First-principles data

We ran r²SCAN+U on AgNiF3 [P-31m] and found that its atomic volume is 14.1 A^3/atom.